Simulation summary

At the N12 level, LaKSTe (R3m) shows a volume per atom of 32.9 Å³/atom. According to HISS, Cu2ThK2S4 (C2/m) has a volume per atom of 23.4 Å³/atom. At the DFT-HSE06 level, Al3PtY2 (R-3m) shows a theoretical band-gap energy of 0.00 eV. At the DFT-PBEsol level, KInS2 (P3m1) shows a heat of formation of -0.85 eV per atom. According to DFT (LDA), zinc-blende magnesium telluride (-1% uniaxial strain along [001]) has an E_strain of 0.232 meV atom⁻¹ and a stress along the uniaxial loading direction (positive for tension) of -0.221 GPa. According to SevenNet-l3i5 (machine-learned potential), AgY2NaSe4 (P2/m) (-1% uniaxial strain along [010]) (remark: without LO-TO splitting) has a highest phonon wavenumber at q = 0 (without LO–TO splitting) of 211 1/cm. According to EAM (force field), AgTiZr (I4mm) has a C44 of 54.66 GPa, a Poisson's ratio (Voigt–Reuss–Hill average) of 0.374, a longitudinal wave speed cL in a polycrystal of 4.479 km s⁻¹, a transverse wave speed cT in a polycrystalline solid of 2.010 km s⁻¹ and a ΘD (elastic) of 250.4 K. According to DFT-r2SCAN, BaB2HfO6 (R-3) has a lowest optical-branch frequency at the BZ center (negative for an imaginary mode) of 75.67 1/cm, an average ε∞ of 3.196, a long-wavelength refractive index n∞ averaged over polarisation directions of 1.788 and a ne − no of -0.133. At the DFT-PBEsol level, chalcopyrite beryllium silicon nitride (I-42d) (remark: without LO-TO splitting) shows a highest phonon wavenumber at q = 0 (without LO–TO splitting) of 884 1/cm. At the DFT-PBEsol level, Sn2InMg9 (P4/mmm) shows a lowest optical-branch frequency at the BZ center (negative for an imaginary mode) of 51.96 1/cm. According to r2SCAN+D3(BJ), TeOS (P21/m) has a lattice parameter along the a axis of 4.274 Å, a b of 3.574 Å, a length of lattice vector c of 7.429 Å, a density ρ of 5.168 g cm⁻³, a mean distance to the closest neighbouring atom of 2.124 Å and a mean separation ⟨d⟩ between sulfur and its 2 closest neighbors of 2.504 Å. At the DFT-r2SCAN level, FePt4Ni4 (I4/mmm) shows a compression modulus of 233 GPa. At the HISS level, GaYH6 (R-3m) shows a volume per atom of 8.6 Å³/atom. According to DD-PBE0, YBiO2I2 (P4mm) (+2% biaxial strain in the (001) plane) has a theoretical band-gap energy of 2.74 eV. According to vdW-DF-cx, ordered RuGa0.5Al0.5 (P4/mmm) (remark: without LO-TO splitting) has a highest phonon wavenumber at q = 0 (without LO–TO splitting) of 327 1/cm. According to DFT-HSE06, Nb3Ta2CN4 (P3m1) (on the lattice of Ta2W3CN4) has a theoretical band-gap energy of 0.00 eV. At the PET-MAD-S 1.6 (machine-learned potential) level, ScO2 (P-1) shows a lowest optical-branch frequency at the BZ center (negative for an imaginary mode) of 82.77 1/cm. At the Stillinger-Weber (force field) level, Hg7S6Se (R3m) shows a compression modulus of 66 GPa. According to DFT-PBEsol, AlZnCu4 (C2/m) (-0.75% biaxial strain in the (100) plane) has a lattice parameter along the a axis of 8.330 Å, a b of 3.452 Å, a length of lattice vector c of 5.291 Å, a density ρ of 7.983 g cm⁻³, a mean distance to the closest neighbouring atom of 2.535 Å and a d_min(Zn–first shell) of 2.539 Å. According to DFT (LDA), Sn2O (P-3m1) has a lowest optical-branch frequency at the BZ center (negative for an imaginary mode) of -152.6 1/cm. At the r2SCAN+rVV10 level, AlSc2In2N5 (R3m) (remark: doubtful: it includes the strain energy of another functional's geometry) shows a heat of formation of -1.16 eV per atom. According to optB86b-vdW, ZnPtAgTa (I-4m2) has a D(E) averaged from about 0.2 eV below to about 0.2 eV above EF of 0.319 states/eV per atom and a Fermi-surface average of vF of 2.867 10⁵ m/s. At the DFT-PBEsol level, InLaSe3 (Pnma) (on the lattice of LaLuSe3) (remark: without LO-TO splitting) shows a highest phonon wavenumber at q = 0 (without LO–TO splitting) of 190 1/cm. According to DFT-HSE06, Ba3SrTa2O9 (P-3m1) (-2% biaxial strain in the (0001) plane) has a theoretical minimum direct energy gap of 5.057 eV.